isolated neutral H–Sr atom pair, most stable electronic state found by scalar-relativistic r2SCAN → ε_HOMO(R = 0.05 Å) -3.31 eV, ε_HOMO(R = 0.07 Å) -3.34 eV, ε_HOMO(R = 0.1 Å) -3.84 eV, ε_HOMO(R = 0.125 Å) -3.85 eV, ε_HOMO(R = 0.15 Å) -3.88 eV, ε_HOMO(R = 0.2 Å) -3.82 eV
isolated neutral Sn–Xe atom pair, most stable electronic state found by scalar-relativistic r2SCAN → ε_HOMO(R = 1.4 Å) -3.59 eV, ε_HOMO(R = 1.5 Å) -3.63 eV, ε_HOMO(R = 1.6 Å) -3.66 eV, ε_HOMO(R = 1.8 Å) -3.69 eV, ε_HOMO(R = 2 Å) -3.74 eV, ε_HOMO(R = 2.2 Å) -3.80 eV
isolated neutral Sc–Mn atom pair, most stable electronic state found by scalar-relativistic r2SCAN → ε_HOMO(R = 1.1 Å) -3.14 eV, ε_HOMO(R = 1.2 Å) -2.48 eV, ε_HOMO(R = 1.3 Å) -3.00 eV, ε_HOMO(R = 1.4 Å) -3.14 eV, ε_HOMO(R = 1.5 Å) -3.29 eV, ε_HOMO(R = 1.6 Å) -2.96 eV
isolated neutral Be–Ir atom pair, most stable electronic state found by scalar-relativistic r2SCAN → ε_HOMO(R = 1.6 Å) -5.07 eV
isolated neutral Al–I atom pair, most stable electronic state found by scalar-relativistic r2SCAN → ε_HOMO(R = 1.2 Å) -3.41 eV, ε_HOMO(R = 1.3 Å) -3.66 eV, ε_HOMO(R = 1.4 Å) -3.90 eV, ε_HOMO(R = 1.5 Å) -4.13 eV, ε_HOMO(R = 1.6 Å) -4.33 eV, ε_HOMO(R = 1.8 Å) -4.68 eV
isolated neutral Br–I atom pair, most stable electronic state found by scalar-relativistic r2SCAN → ε_HOMO(R = 1.3 Å) -4.54 eV, ε_HOMO(R = 1.4 Å) -4.69 eV, ε_HOMO(R = 1.5 Å) -4.87 eV, ε_HOMO(R = 1.6 Å) -5.07 eV, ε_HOMO(R = 1.8 Å) -5.51 eV, ε_HOMO(R = 2 Å) -5.95 eV
isolated neutral K–Cd atom pair, most stable electronic state found by scalar-relativistic r2SCAN → ε_HOMO(R = 3.25 Å) -2.54 eV, ε_HOMO(R = 3.5 Å) -2.57 eV
isolated neutral Cs–Cs atom pair, most stable electronic state found by scalar-relativistic r2SCAN → ε_HOMO(R = 0.35 Å) -4.63 eV, ε_HOMO(R = 0.4 Å) -4.29 eV, ε_HOMO(R = 0.45 Å) -5.77 eV, ε_HOMO(R = 0.5 Å) -8.15 eV, ε_HOMO(R = 0.6 Å) -5.57 eV, ε_HOMO(R = 0.7 Å) -4.41 eV
an isolated pair of neutral Sc and In atoms, lowest electronic state found by scalar-relativistic r2SCAN (remark: the basis may hold a barely bound electron too tightly) → ε_HOMO(R = 0.25 Å) -0.88 eV
isolated neutral Kr–Kr atom pair, most stable electronic state found by scalar-relativistic r2SCAN → ε_HOMO(R = 0.3 Å) -5.41 eV, ε_HOMO(R = 0.35 Å) -4.89 eV, ε_HOMO(R = 0.4 Å) -3.85 eV, ε_HOMO(R = 0.45 Å) -4.56 eV, ε_HOMO(R = 0.5 Å) -5.25 eV, ε_HOMO(R = 0.6 Å) -4.38 eV
isolated neutral He–Mg atom pair, most stable electronic state found by scalar-relativistic r2SCAN → ε_HOMO(R = 0.6 Å) -4.07 eV, ε_HOMO(R = 0.7 Å) -4.08 eV, ε_HOMO(R = 0.8 Å) -4.05 eV, ε_HOMO(R = 0.9 Å) -4.00 eV, ε_HOMO(R = 1 Å) -3.96 eV, ε_HOMO(R = 1.1 Å) -3.93 eV
an isolated pair of neutral F and Lu atoms, lowest electronic state found by scalar-relativistic r2SCAN → ε_HOMO(R = 1.1 Å) -3.72 eV, ε_HOMO(R = 1.2 Å) -3.84 eV, ε_HOMO(R = 1.3 Å) -3.92 eV, ε_HOMO(R = 1.4 Å) -4.01 eV, ε_HOMO(R = 1.5 Å) -4.13 eV, ε_HOMO(R = 1.6 Å) -4.25 eV
isolated neutral O–Pb atom pair, most stable electronic state found by scalar-relativistic r2SCAN → ε_HOMO(R = 1.8 Å) -6.37 eV
isolated neutral Se–Cd atom pair, most stable electronic state found by scalar-relativistic r2SCAN → ε_HOMO(R = 0.3 Å) -2.09 eV, ε_HOMO(R = 0.35 Å) -2.41 eV, ε_HOMO(R = 0.4 Å) -2.29 eV, ε_HOMO(R = 0.45 Å) -1.96 eV, ε_HOMO(R = 0.5 Å) -2.79 eV, ε_HOMO(R = 0.6 Å) -2.93 eV
isolated neutral S–K atom pair, most stable electronic state found by scalar-relativistic r2SCAN → ε_HOMO(R = 1.6 Å) -2.83 eV, ε_HOMO(R = 1.8 Å) -3.91 eV, ε_HOMO(R = 2 Å) -4.79 eV, ε_HOMO(R = 2.2 Å) -4.49 eV
isolated neutral Br–Kr atom pair, most stable electronic state found by scalar-relativistic r2SCAN → ε_HOMO(R = 0.3 Å) -4.06 eV, ε_HOMO(R = 0.35 Å) -3.92 eV, ε_HOMO(R = 0.4 Å) -2.98 eV, ε_HOMO(R = 0.45 Å) -3.40 eV, ε_HOMO(R = 0.5 Å) -4.20 eV, ε_HOMO(R = 0.6 Å) -3.44 eV